Calculated properties

| Crystal | Space group | Case | Functional | Result |
|---|---|---|---|---|
| ZrPtSe2Te2 | - | atomically thin sheet, isotropic in-plane strain of -1.5% | PET-OMAD-S (machine-learned potential) | energy relative to the unstrained cell 3.672 meV/atom; mean in-plane stress, positive in tension -1.026 N/m |
| CsCl-type LiAu | Pm-3m | +1% biaxial strain in the (111) plane | MACE-MPA-0 (machine-learned potential) | energy relative to the unstrained cell 1.164 meV/atom; mean in-plane stress, positive in tension 1.188 GPa |